{"formula": "homogeneous gas-phase silylation step TiF4 + SiH2Cl2 → Ti(SiHCl2)F3 + HF", "xc": "CCSD(T)//ωB97X-D3(BJ)", "remark": "not checked against measurements", "reaction enthalpy at 298 K [kJ/mol]": 192.8}